When the reaction Ru(acac)3* → Ru(acac)2* + acac* on Ru(0001) precovered with 3.8 NH per nm² (1.59 nm² cell, acac: acetylacetonate) is calculated with rev-vdW-DF2 (remark: the barrier may be too high, as the path starts above the reactants' lowest state; DFT didn't follow the whole path), the Ru-O bond length in the transition state (breaking bond) is 2.10 Å, the ν‡ (magnitude of the imaginary frequency, fixed slab) is 18 cm^-1, the transition-state net Bader charge of the adsorbate is -1.40 e and the ΔE_ZPE‡ for the forward reaction is -0.01 eV.